Simulation summary

crystal & space group & system & theory & remark & result \\
\hline
CsNa2H3 & Immm & neutral H vacancy (4-fold site), 30-atom cell & r²SCAN50 & - & computed E$_{LUMO}$ − E$_{HOMO}$ 3.107 eV; total spin moment per cell 1 μ_B; largest local magnetic moment (spin contribution) 0.019 μ_B \\
rhombohedral Li$_8$PtO$_6$ & No. 148 & substitutional N on the O site ($\mathrm{N_{O}}$), 16.7% N doping & rMS-RPBEl & - & computed E$_{LUMO}$ − E$_{HOMO}$ 0.676 eV \\
GdAlO3 perovskite & Pnma & Ni substituting for Al, 1 in 8 & HSE06 & - & computed E$_{LUMO}$ − E$_{HOMO}$ 2.534 eV; total spin moment per cell 57 μ_B; largest local magnetic moment (spin contribution) 6.940 μ_B \\
W3MoSe4Te4 & P-6m2 & neutral Se vacancy (next to 3 Mo), 48-atom cell & RS-DDH & doubtful: the moment doesn't fit the electron count, so bands are partly filled on this k-mesh & computed E$_{LUMO}$ − E$_{HOMO}$ 0.000 eV; total spin moment per cell 1 μ_B; largest local magnetic moment (spin contribution) 0.268 μ_B \\
monoclinic Li$_5$CuO$_4$ & No. 12 & neutral Cu vacancy ($\mathrm{V_{Cu}}$), 40-atom simulation cell & HISS & - & computed E$_{LUMO}$ − E$_{HOMO}$ 1.343 eV; total spin moment per cell 3 μ_B; largest local magnetic moment (spin contribution) 0.669 μ_B \\
orthorhombic CdHg$_2$STe$_2$ & No. 44 & substitutional Au on the Hg site ($\mathrm{Au_{Hg}}$) (next to 4 Te), substitution level 1/10 & GGA-PBEsol & - & computed E$_{LUMO}$ − E$_{HOMO}$ 0.000 eV \\
tetragonal LiBaBi & No. 129 & neutral Bi vacancy ($\mathrm{V_{Bi}}$), 24-atom simulation cell & vdW-DF & - & computed E$_{LUMO}$ − E$_{HOMO}$ 0.000 eV \\
α-La$_2$W$_2$O$_9$ & - & substitutional Sn on the W site ($\mathrm{Sn_{W}}$) (6-fold site), substitution level 1/4 & r²SCAN+D3(BJ) & - & computed E$_{LUMO}$ − E$_{HOMO}$ 0.943 eV \\
rhombohedral YScO$_2$ & No. 166 & neutral O self-interstitial ($\mathrm{O_{i}}$), 28-atom simulation cell & HSE06 & - & computed E$_{LUMO}$ − E$_{HOMO}$ 0.000 eV \\
SrCaCu2F8 & I-4 & Ga substituting for Cu (site 2 of 2), 1 in 8 & HSE06 & - & computed E$_{LUMO}$ − E$_{HOMO}$ 1.815 eV; total spin moment per cell 6 μ_B; largest local magnetic moment (spin contribution) 0.836 μ_B \\
stannite Cu2CdSiTe4 & I-42m & Re substituting for Cd, 1 in 4 & HSE06 & doubtful: the moment doesn't fit the electron count, so bands are partly filled on this k-mesh & computed E$_{LUMO}$ − E$_{HOMO}$ 0.000 eV; total spin moment per cell 1.25 μ_B; largest local magnetic moment (spin contribution) 1.054 μ_B \\
rhombohedral Sn$_3$Ge$_7$Si$_6$ & No. 160 & neutral Si vacancy ($\mathrm{V_{Si}}$) (site 1 of 6), 48-atom simulation cell & r²SCAN & - & computed E$_{LUMO}$ − E$_{HOMO}$ 0.000 eV \\